Simulation summary

TaTiRu2 [P4/mmm], -3% biaxial strain in the (100) plane by MACE-MPA-0 (machine-learned potential) → E(ε) − E(0) 20.48 meV per atom, average in-plane stress (σxx + σyy)/2 (tensile > 0) -6.909 GPa